r²SCAN predicts that CsCaAt3 (P63/mmc) has a volume per atom of 50.7 Å³ per atom.